* InAl₂C in C2/m: LDA D(E) averaged from about 0.4 eV below to about 0.4 eV above EF 0.142 states/eV per atom
* Ru₂Co₃NiAl₆ in Pmmm, Ge-for-Al substitution (Ge_Al) (next to 6 Al, 4 Co, 2 Ni and 2 Ru), 1 out of 12: PBEsol D(E) averaged from about 0.4 eV below to about 0.4 eV above EF 0.443 states/eV per atom